DFT results

crystal, symmetry, case, functional, remark, substitution energy [eV]
MgMnP, P4/nmm, "Sn substituting for Mg (Sn_Mg), 1 in 8", hybrid DFT (HSE06), doubtful, 2.1
HfTi7C2N2, Pmm2, "P substituting for C (P_C) (site 2 of 2), 1 in 8", r2SCAN+SOC, doubtful: it includes the strain energy of another functional's geometry, 0.6
In3N2As, P3m1, "P substituting for As (P_As) (site 2 of 2), 1 in 6", DFT (r2SCAN), -, -0.3
Ti2Si3, Fmmm, "Sb substituting for Si (Sb_Si) (site 1 of 2), 1 in 18", DFT-PBEsol, -, 0.5